{"formula": "Al3 B2 Fe4", "sg": "P4/mmm, No. 123", "case": "Zn at the Al position (Zn_Al) (next to 2 Al, 4 B and 8 Fe), 1/12 substitution", "xc": "r2SCAN+rVV10", "density of states within about 0.4 eV of the Fermi energy [states/eV per atom]": 0.530}
{"formula": "Cr1 Mn4 Se8", "sg": "R-3m, No. 166", "case": "Co at the Mn position (Co_Mn) (site 1 of 2), 1/8 substitution", "xc": "DFT-PBEsol", "density of states within about 0.4 eV of the Fermi energy [states/eV per atom]": 0.591, "electron spin polarization in an energy window around E_F [%]": -19.33, "total spin moment per cell [μB]": 29.47, "highest spin moment of any atom [μB]": 3.829}
{"formula": "C2 Mo1 U1", "sg": "Pnma, No. 62", "xc": "LDA+SOC", "density of states within about 0.4 eV of the Fermi energy [states/eV per atom]": 0.994}
{"formula": "Mg1 Sc1 Zr1", "sg": "P4/nmm, No. 129", "case": "neutral O interstitial defect (O_i), 24-atom supercell", "xc": "OFR2", "density of states within about 0.4 eV of the Fermi energy [states/eV per atom]": 0.902}
{"formula": "Fe1 Ge2 Y1", "sg": "R-3m, No. 166", "xc": "N12", "remark": "not the ground state", "density of states within about 0.4 eV of the Fermi energy [states/eV per atom]": 0.833, "electron spin polarization in an energy window around E_F [%]": -31.24, "highest spin moment of any atom [μB]": 1.198}
{"formula": "SrCo2GeP", "sg": "I4mm", "xc": "DFT-PBEsol", "density of states within about 0.4 eV of the Fermi energy [states/eV per atom]": 0.641}
{"formula": "Ga1 Pd2 Sr1", "sg": "P63/mmc, No. 194", "xc": "SOGGA", "density of states within about 0.4 eV of the Fermi energy [states/eV per atom]": 0.463}
{"formula": "Au2 Co1 La5", "sg": "Pbam, No. 55", "xc": "DFT-r2SCAN", "density of states within about 0.4 eV of the Fermi energy [states/eV per atom]": 0.982}
{"formula": "Pd6SnTe2", "sg": "P-62m", "xc": "DFT-HSE06", "density of states within about 0.4 eV of the Fermi energy [states/eV per atom]": 0.366}
{"formula": "As1 Cr3", "sg": "Pm-3n, No. 223", "case": "neutral Cr-on-As antisite (Cr_As), 32-atom supercell", "xc": "SG4", "density of states within about 0.4 eV of the Fermi energy [states/eV per atom]": 0.899}
{"formula": "O6 Ta3 W1", "sg": "R3, No. 146", "case": "Nb at the Ta position (Nb_Ta) (site 3 of 3), 1/12 substitution", "xc": "SCAN+rVV10", "remark": "doubtful: the cells may differ in a second way, such as a distortion that only some of them made, so their differences needn't come from the stated change", "density of states within about 0.4 eV of the Fermi energy [states/eV per atom]": 0.281}
{"formula": "La1 Se5 Y4", "sg": "R-3m, No. 166", "xc": "HSE12s", "density of states within about 0.4 eV of the Fermi energy [states/eV per atom]": 0.438}
{"formula": "Pt2Zn3Ge2", "sg": "P63/mmc", "case": "Al substituting for Zn (9-fold site), 1 in 18", "xc": "DFT-PBEsol", "density of states within about 0.4 eV of the Fermi energy [states/eV per atom]": 0.278}
{"formula": "C1 S4 Se3 Y8", "sg": "R-3m, No. 166", "case": "neutral Se vacancy (V_Se), 32-atom supercell", "xc": "DFT-HSE06", "density of states within about 0.4 eV of the Fermi energy [states/eV per atom]": 0.309}
{"formula": "Al1 As6 In5", "sg": "P-1, No. 2", "case": "neutral As-on-Al antisite (As_Al), 48-atom supercell", "xc": "DFT-HSE06", "density of states within about 0.4 eV of the Fermi energy [states/eV per atom]": 0.417}
{"formula": "YOs3B2", "sg": "P6/mmm", "case": "neutral Y vacancy, 36-atom cell", "xc": "BEEF-vdW", "density of states within about 0.4 eV of the Fermi energy [states/eV per atom]": 0.689}